DFT results

[DFT (PBEsol)] ScCoIr2B2 (space group Cccm), +1% biaxial strain in the (010) plane: wavenumber of the lowest-lying optical phonon at the Brillouin zone centre (negative if imaginary) = -80.90 1/cm
[DFT (r2SCAN)] Cs₂NbO₃F (space group I4mm): wavenumber of the lowest-lying optical phonon at the Brillouin zone centre (negative if imaginary) = -175.2 1/cm, mean high-frequency relative permittivity = 3.758, long-wavelength index of refraction (isotropic average) = 1.939, signed birefringence (nε − nω) = -0.268